Calculated properties

formula & space group & system & theory & remark & calculated electronic band gap [eV] \\
\hline
MgKPCl6 & No. 149 & under biaxial strain of +3.6% in the (10-10) plane, other dimensions fixed & PBEsol0 & - & 4.85 \\
BiAg5F8 & No. 12 & - & WC & - & 1.42 \\
Al2PSb & No. 115 & +1% (110) biaxial strain & GLLB-SC & - & 1.27 \\
In4Al2AsBi5 & No. 156 & - & HSE12s & - & 0.00 \\
In2TeS & No. 31 & +1.2% [001] uniaxial strain & AK13 & doubtful & 1.01 \\
WCrF6 & No. 148 & - & HISS & - & 2.66 \\
Au4Pd2La & No. 139 & - & r2SCAN-L & - & 0.00 \\
Ag2IrMg6 & No. 164 & constrained to the Mg6IrRh2 lattice & LAK & - & 0.00 \\